Calculated properties

amorphous InGaZnO4 with 6.9 OH per nm², reaction O-[C3H9Si]* + Hf(NMe2)4 → O-Hf(NMe2)3* + [C3H9Si]NMe2 (Hf(NMe2)4 = tetrakis(dimethylamido)hafnium) at a full inhibitor layer of (dimethylamino)trimethylsilane (bound by SiMe3(NMe2) + H* → SiC3H9* + C2H7N; 3.4 per nm²), less one molecule per cell,, 1.16 nm² cell, gas at 10 Pa by transition-state theory on rev-vdW-DF2//r2SCAN+rVV10 (remark: not checked against measurements; one patch of a glass that a learned potential made; the slab has a lower form; with estimated vibrations) -> log10 of the surface reaction rate constant relative to the adsorbed state, k in s⁻¹, T = 250 °C -15.8
isolated neutral H–Sc atom pair, lowest electronic state found, spin-unrestricted by scalar-relativistic r2SCAN -> twice the total spin projection (2S_z) at 0.05 Å 4, twice the total spin projection (2S_z) at 0.07 Å 4, twice the total spin projection (2S_z) at 0.1 Å 4, twice the total spin projection (2S_z) at 0.125 Å 4, twice the total spin projection (2S_z) at 0.15 Å 4, twice the total spin projection (2S_z) at 0.2 Å 2
amorphous Si3N4 with 4.3 NH2 and 4.3 NH per nm², reaction N-H* + HfCp2Cl2 → N-Hf(C5H5)2Cl* + HCl (HfCp2Cl2 = dichlorobis(cyclopentadienyl)hafnium) at a full inhibitor layer of acetic acid (bound by AcOH + NH2* → C2H3O2* + NH3; 4.3 per nm²), less one molecule per cell,, 1.16 nm² cell, gas at 10 Pa by transition-state theory on optB88-vdW//r2SCAN+rVV10 (remark: not checked against measurements; a spectator ligand has slipped on or left its metal; its edge-sharing tetrahedra may be unusually reactive; one patch of a glass that a learned potential made; the slab has a lower form; with estimated vibrations) -> log10 of the site-normalised net rate (s⁻¹) at 150 °C, parallel reactions not considered -24.3, log10 of the site-normalised net rate (s⁻¹) at 250 °C, parallel reactions not considered -19.9, log10 of the site-normalised net rate (s⁻¹) at 350 °C, parallel reactions not considered -17.1
the reaction CH3C(C)CH2* + O* → CH3C(C)CH* + OH* on Mo(110) by harmonic transition-state theory on r2SCAN+rVV10//rev-vdW-DF2 (remark: the same calculation in rev-vdW-DF2 missed its lab check on barriers) -> common logarithm of the rate constant of the forward reaction in s⁻¹ per site, at 200 °C and unit coverages 0.1, common logarithm of the rate constant of the forward reaction in s⁻¹ per site, at 300 °C and unit coverages 2.4, common logarithm of the rate constant of the forward reaction in s⁻¹ per site, at 400 °C and unit coverages 4.0, base-10 logarithm of the per-site reverse rate constant in s⁻¹ at 300 °C and unit coverages 6.4
wurtzite ZnO, nitrogen on the oxygen site neighboring copper on the zinc site, charge +2, spin 1, about Cs symmetry, nucleus: O with 4 Zn at 1.94 to 1.97 Å, 2.89 Å from the atom with the most spin, mean of 2 alike by HSE06 hybrid DFT -> principal component of A(¹⁷O) with the smallest absolute value -0.67 MHz, ¹⁷O HFC principal value Aii (second largest in magnitude) -0.72 MHz, largest-magnitude principal value of the ¹⁷O hyperfine tensor -4.04 MHz, core spin-polarisation contribution to A_iso(¹⁷O) 0.76 MHz
fcc Cu Σ9 (221)[1-10] symmetrical tilt grain boundary containing Mn, 1.3 solute atoms per nm² by RPBE (remark: the same calculation in r2SCAN missed its lab check) -> most negative segregation energy among the sites, from the most stable site in bulk Cu (negative = attractive) -0.04 eV
CuAl2 in I4/mcm, Ge on Al's site by DFT (PBEsol) (remark: not checked against measurements) -> formation energy relative to the most stable Ge site in the extreme Cu-rich limit, where a native defect has zero formation energy 0.00 eV, formation energy relative to the most stable Ge site in the extreme Al-rich limit, where a native defect has zero formation energy 0.08 eV, formation energy relative to the most stable Ge site, at the midpoint of the chemical potential range 0.00 eV
isolated neutral Li–Zn atom pair, lowest electronic state found, head-on collision, by centre-of-mass energy by scalar-relativistic CCSD(T) (remark: not checked against measurements) -> internuclear separation at closest approach for E = 1 eV 1.961 Å, internuclear separation at closest approach for E = 3 eV 1.599 Å, internuclear separation at closest approach for E = 10 eV 1.192 Å, internuclear separation at closest approach for E = 30 eV 0.890 Å, internuclear separation at closest approach for E = 100 eV 0.637 Å, internuclear separation at closest approach for E = 300 eV 0.4327 Å
Si-I, tin-vacancy complex, charge 0, spin 1, about D3d symmetry by DD-PBE0 on HSE06 geometries (remark: the ground state is unsure) -> total silicon spin population 2.00 electrons, total tin spin population 0.00 electrons
pristine W(110), dichlorobis(cyclopentadienyl)hafnium adsorbed, 1.13 nm² cell by optB88-vdW//r2SCAN+rVV10 (remark: not checked against measurements; the adsorbed molecule has a nearly broken bond) -> molecular adsorption energy, E(surface + molecule) − E(surface) − E(molecule) -1.59 eV
a vacancy of O at the 180° domain wall on (100) in tetragonal PbTiO3, with a and b clamped to SrTiO3, charge +2, defect at (0, 0.5, 0.5) of the non-polar parent's cell, one defect per 65 Å² of wall, wall moving held flat by PBEsol on r2SCAN+rVV10 geometries (remark: not checked against measurements) -> domain-wall motion barrier without the defect, for the same wall area 0.317 eV
an isolated pair of neutral Si and W atoms, lowest electronic state found, the interaction energy over the bare nuclei's repulsion by scalar-relativistic r2SCAN (remark: not checked against measurements; lacks spin-orbit coupling, which matters here) -> screening function at an interatomic distance of 1.5 Å 0.00107, screening function at an interatomic distance of 1.6 Å 0.000604, screening function at an interatomic distance of 1.8 Å 7.56e-06, screening function at an interatomic distance of 2 Å -0.000287, screening function at an interatomic distance of 2.2 Å -0.000423